Computed values

In experiments on Al2O3 (R-3c), the cohesive energy is 3052 kJ/mol (α, 0 K, from formation enthalpies).
Q: What does AFQMC on cohesion (with the RPA's size correction) give for α-Al2O3 [R-3c]?
A: The atomisation energy per atom calculated with AFQMC is 6.469 eV per atom and the relative correlation contribution to the cohesive energy is 30 %.

Task: estimate the r2SCAN+U result for LuVO₃ perovskite.
Answer: spin-spiral energy gain over the lowest collinear state 0.0 meV per magnetic atom, portion of the energy cost of twisting the magnetic order offset by frustrated couplings 5 %, departure from collinearity between the closest mutually rotated neighbouring moments in the spiral 0.00 deg and spin-spiral rotation angle per unit length 0 ° per nm